Computed values

Calculations on GaCo3 (Pm-3m, no. 221) (+2% biaxial strain in the (001) plane) with PBEsol+SOC yield a total magnetic moment per atom of 0.98 μ_B/atom. With SevenNet-0 (machine-learned potential), we obtain for AlGa2NP2 (P3m1, no. 156) a C44 of 30.57 GPa, a ν_VRH of 0.341, a HV (empirical estimate) of 4.488 GPa, a polycrystalline P-wave velocity of 5.752 km/s, a transverse acoustic velocity vT in polycrystalline form of 2.824 km/s and a θD from elastic constants of 360.3 K. With PBEsol, we obtain for Rb2MnF4 (I4/mmm) an enthalpy of formation of -2.54 eV/atom. Calculations on MoCr4Al (F-43m) with LDA yield a D(E) averaged from about 0.2 eV below to about 0.2 eV above EF of 0.626 states/eV per atom.